Calculated properties

Formula & Case & Theory & Result \\
\hline
gaseous SiH2Et2⁺ & doublet, cation of: diethylsilane & ωB97X-D3(BJ) & bond angle ∠(H–Si–H) 115 deg \\
gaseous SiH2F(NsBu2)⁺ & doublet, cation of: (di-sec-butylamino)fluorosilane & ωB97X-D3(BJ) & bond angle ∠(H–Si–H) 115 deg; smallest H–Si–N bond angle 106 deg; largest ∠H–Si–N 108 deg \\
gaseous SiH2MeCl & name: chloro(methyl)silane & ωB97X-D3(BJ) & bond angle ∠(H–Si–H) 110 deg \\